Within LDA on r²SCAN+rVV10 geometries, a ferroelectric Pca2_1 Hf0.5Zr0.5O2(001) film sandwiched between Mo(110) electrodes under short-circuit conditions (8 cation planes thick, ordered alloy, bcc Mo strained to fit the film, abrupt single-domain model, polarization counted from cubic fluorite, with Ti in place of all the outermost cations at its top interface, polarized toward the top interface) (remark: the same calculation in HSE06 missed its lab check) is found to have a Schottky barrier for electrons Φ_Bn (P toward the contact) of 1.86 eV.
Within HSE06 (partly with r²SCAN force constants) + T-matrix and Boltzmann transport, a manganese dopant on a silicon site in 3C-SiC [No. 216] (charge state 0, 3 unpaired spins, defect concentration 1e20 cm⁻³) (remark: the same calculation in r2SCAN missed its lab check; leaves out scattering by the defect's spin or reorientation; rough, as its electronic state depends on the k-points; rough, as a distortion around the defect is nearly unstable) is found to have an average rate of phonon scattering by defects at 2 THz of 2900 ns⁻¹, an average rate of phonon scattering by defects at 3 THz of 360 ns⁻¹, an average rate of phonon scattering by defects at 4 THz of 210 ns⁻¹, an average rate of phonon scattering by defects at 6 THz of 310 ns⁻¹, an average rate of phonon scattering by defects at 8 THz of 180 ns⁻¹ and an average rate of phonon scattering by defects at 12 THz of 91 ns⁻¹.
Within HSE06, a pair made of a titanium dopant on a hafnium site and a barium dopant on a hafnium site in monoclinic HfO2 [No. 14] (ground-state structure at each charge state q) (remark: the supercell may bias an open shell's anisotropy; not checked against measurements) is found to have an ε(-2/-3) − E_VBM at ΔV/V = -1.5% (hydrostatic) of 4.560 eV, an ε(-2/-3) − E_VBM at ΔV/V = +1.5% (hydrostatic) of 4.425 eV, a (-2/-3) charge transition level above the VBM at -2% biaxial strain in the (001) plane of 4.748 eV, a (-2/-3) charge transition level above the VBM at +2% biaxial strain in the (001) plane of 4.280 eV, a defect level E(-2/-3) − E_v, uniaxially stressed along [100] to -1% strain of 4.562 eV and a defect level E(-2/-3) − E_v, uniaxially stressed along [100] to +1% strain of 4.427 eV.
Within HSE06, a Ga atom (bonded to 3 N at 1.96 to 1.97 Å and 1 Ga at 2.85 Å; 1.9 Å from the defect's centre; 3.7 Å into the GaN from the interface) at an N vacancy (charge 0; spin moment 1 μB; 4.4 Å into the GaN from the interface) in a stack of SiO2 film on the GaN(1-100) substrate (remark: one small model of the interface) is found to have a ground-state IAO charge of Ga of 0.60 e.
Within ωB97X-D3(BJ), the transition state of the gas-phase ligand exchange Ti(N(CH3)2)3Cp + SiH2Cl2 → Ti(N(CH3)2)2CpCl + SiH2ClN(CH3)2 (S = 0 pathway) is found to have a breaking Ti–N bond length of 2.35 Å, a Mayer bond order of the scissile titanium–nitrogen bond of 0.40, a breaking Si–Cl bond length of 2.28 Å, a Mayer bond order of the scissile silicon–chlorine bond of 0.69, a r_Ti–Cl (forming bond) of 2.64 Å and a BO_Mayer(Ti–Cl) of the forming bond of 0.55.
Within harmonic transition-state theory on r²SCAN+rVV10//rev-vdW-DF2, the reaction Rh(EtCp)(chd)* → Rh(cyclo[CH2CHCHCHCHCH])(EtCp)* + H* on Rh(211) (chd: 1,3-cyclohexadiene) (remark: the same calculation in rev-vdW-DF2 missed its lab check on barriers; an adsorbate's ring lies on the surface, and has nearly left its metal; the slab's lower magnetic state isn't used; further bonds break past the saddle) is found to have a decadic logarithm of the forward rate coefficient in s⁻¹ at 200 °C of 8.7, a decadic logarithm of the forward rate coefficient in s⁻¹ at 300 °C of 9.5 and a decadic logarithm of the forward rate coefficient in s⁻¹ at 400 °C of 10.1.
Within LAK on r²SCAN geometries, an O atom (bonded to 1 In, 1 Ga and 1 Zn; 2.70 Å from the defect) at an O vacancy holding one H (charge +1; as H on metal; the missing O was bonded to 2 In, 1 Ga and 1 Zn; nearest metals In at 2.0 Å, Zn at 2.1 Å, In at 2.4 Å, Ga at 3.0 Å and Ga at 3.3 Å) in a-In–Ga–Zn–O with cation ratio In:Ga:Zn = 1:3:2 (remark: such values missed their lab check; a learned potential made the glass) is found to have a ¹⁷O NMR quadrupolar coupling parameter C_Q of 4.26 MHz.
wurtzite AlN with Zn on 16.7% of the cation sites and Hf on 16.7% of the cation sites ((0001) film at 0% biaxial strain, one quasi-random Al32Zn8Hf8N48 cell, uniform polarization reversal through the layered hexagonal structure) was studied in r²SCAN+rVV10, where its V_TS per cation equals 20.62 Å^3, its ratio of lattice constants c/a at the transition state equals 1.435 and its theoretical band-gap energy (at the transition state) equals 1.31 eV.
Within ωB97X-D3(BJ), the transition state of the gas-phase insertion SiH(N(CH3)2)3 + GeH2 → CH3N(CH3)Si(GeH3)(N(CH3)2)N(CH3)CH3 (S = 0 pathway) is found to have a breaking Si–H bond length of 1.75 Å, a Mayer bond order of the scissile silicon–hydrogen bond of 0.37, a r_Si–Ge (forming bond) of 2.46 Å, a BO_Mayer(Si–Ge) of the forming bond of 0.70, a r_Ge–H (forming bond) of 1.71 Å and a BO_Mayer(Ge–H) of the forming bond of 0.54.
Within LC-ωPBE-D3(BJ)/SMD//B3LYP-D4 with no outer waters, the aqueous conversion of [Ce(C2H4NO2)(H2O)6]²⁺ (dodecahedral, doublet, ligand bound by 1 O on N and 1 carbonyl O, protonated at amide N) to [Ce(C2H4NO2)(H2O)8]²⁺ (tricapped trigonal prismatic, doublet, ligand bound by 1 carbonyl O, protonated at amide N) (balanced by liquid water; ligand, in any protonation state: acetohydroxamate) (remark: not checked against measurements) is found to have a Gibbs energy change under standard-state conditions at 25 °C of 33.5 kJ/mol.
Within r²SCAN-D4/SMD//B3LYP-D4, H2O2 oxidation of the Si-H bond in Si(NH2)3-H, a cluster model of hydrogen-rich nitride or polysilazane, in water (explicit solvation by 3 extra H2O, etchant conc. 1 M, nonconcerted oxidation, alternate mechanism to the lowest found) (remark: this method missed its lab check; the vibrations don't confirm a saddle) is found to have a Gibbs free energy barrier at 25 °C (largest rise from the reactants or any preceding minimum) of 59.2 kJ/mol.
CH3 adsorbed on Ru/Si-terminated CsCl-type RuSi(110) precovered with 16.5 Ru per nm² (0.97 nm² cell) was studied in optB88-vdW//rev-vdW-DF2 (remark: the same calculation in rev-vdW-DF2 missed its lab check on clean surfaces; the program warned about an electronic state), where its binding energy to the surface (negative if bound) equals -2.67 eV and its change in adsorption energy relative to the clean surface (positive = weaker binding) equals -0.87 eV.
the gas-phase reaction of Rh(hfac)(CO)2 with SiH2Cl2 to give Rh(SiH2Cl)(hfac)Cl(CO)2 (hfac: hexafluoroacetylacetonate) was studied in ωB97X-D3(BJ) (remark: a species has a lower, rearranged form), where its Si···Cl separation in the product after cleavage of this bond equals 2.85 Å, its product Mayer bond order for the broken silicon–chlorine bond equals 0.13, its newly formed Rh–Si bond distance in the product equals 2.32 Å, its product Mayer bond order for the newly created Rh–Si bond equals 0.83, its newly formed Rh–Cl bond distance in the product equals 2.31 Å and its product Mayer bond order for the newly created Rh–Cl bond equals 0.94.
The ligand transfer F* + SiI4 → I* + SiFI3, which hands I to a top Hf atom (originally bonded to 6 F) on HfF4 surface with (100) orientation (1.52 nm² slab cell) was studied in r²SCAN+rVV10 (remark: this method missed its lab check on barriers; the product has a lower form), where its max_(i<j) (E_j − E_i) along the reaction path, including desorption equals 0.90 eV.
Within PBEsol on HSE06 geometries, interstitial O (charge -2; 1.4 Å into the amorphous SiO2 from the interface; nearest its centre are O at 0.0 Å, Si at 1.6 Å and Hf at 2.0 Å) in a stack of amorphous HfO2 on amorphous SiO2 (remark: atoms' shifts narrowly missed their lab check; one small model of the interface; includes a wider rearrangement of the stack) is found to have a defect-induced initial-state O 1s CLS of a single atom at 3.0 Å from the centre of the defect of -0.46 eV, a defect-induced initial-state O 1s CLS of a single atom at 3.2 Å from the centre of the defect of -0.17 eV, a defect-induced initial-state Si 2p CLS of a single atom at 3.3 Å from the centre of the defect of -0.54 eV, a defect-induced initial-state O 1s CLS of a single atom at 3.3 Å from the centre of the defect of -0.43 eV, a defect-induced O 1s core-level binding energy shift (initial-state approximation, single atom at 3.4 Å from the defect centre, lower-valued of 2 groups there) of -0.46 eV and an initial-state O 1s core-level shift (CLS) in binding energy due to the defect for a single atom at 3.4 Å from its centre (higher in value of 2 inequivalent sites there) of -0.33 eV.
Within r²SCAN+rVV10//rev-vdW-DF2, Ni(tmeda) adsorbed on Al-terminated Ni2Al3(10-11) (tmeda: tetramethylethylenediamine) (remark: the same calculation in rev-vdW-DF2 missed its lab check) is found to have a ΔE_form (ref. Ni(s), CH4(g), NH3(g), H2(g)) of 4.54 eV.